Simulation summary

## an O dangling bond (backed by two Hf) near the interface of amorphous HfO2 on monolayer WSe2, 1.2 Å into the amorphous HfO2 from interface 2
HISS results
remark: one site in one model; one charge is only metastable; the same calculation in HSE06 missed its lab check
E(+1/-1) − Ev, 1L-WSe2: -0.31 eV
E(0/-1) − Ev, 1L-WSe2: -0.64 eV